First-principles data

Crystal & Symmetry & Case & Theory & Theoretical band gap [eV] \\
\hline
tetragonal Ga1 Na1 O2 & I-42d & -3% equibiaxial strain in (100) & HSE & 4.6 \\
BiP3 & R3 & - & M05 & 1.8 \\